## (110)-oriented half-Heusler NiTiSi surface, 3.9-Å-thick slab
DFT (PBE) results
average nearest-neighbor distance: 2.283 angstrom
height difference between the highest and lowest nuclei in the film: 1.952 angstrom
shortest nearest-neighbor distance: 2.232 angstrom

## ordered In$_{0.75}$Ga$_{0.25}$Sb (P$\bar{4}$3m, no. 215)
DFT (PBE) results
heat of formation: -0.12 eV per atom